Simulation summary

* AgAuS2 (P21/c), neutral Au-site vacancy (V_Au), 32-atom supercell, referenced to the pure elements: r2SCAN+SOC (remark: doubtful: it includes the strain energy of another functional's geometry) defect formation energy 2.4 eV
* CaMg8Y3 (P3m1), neutral C in an interstitial position (C_i), 36-atom supercell, referenced to the pure elements: OFR2 (remark: doubtful: it includes the strain energy of another functional's geometry) defect formation energy 0.5 eV
* Mn3Co4Al (I4/mmm), Ga dopant on an Al site (Ga_Al), 1 in every 4 substituted: DFT (PBEsol) ΔE_sub 0.4 eV
* Sn2MnTe4 (C2/m): MACE-MPA-0 (machine-learned potential) Hill shear modulus 9.92 GPa, VRH Young's modulus 26.81 GPa, isotropic Poisson ratio (VRH) 0.352, longitudinal sound velocity vl (polycrystalline) 2.654 km/s, transverse acoustic velocity vT in polycrystalline form 1.269 km/s, θD from the mean sound velocity 135.4 K